* alpha-Ge, V_Ge-Sb_Ge pair, S = 1/2 center of roughly Cs symmetry in charge state 0, lattice constants from experiment: DD-PBE0 on HSE06 geometries total net spin on germanium atoms 0.99 electrons, total net spin on antimony atoms 0.01 electrons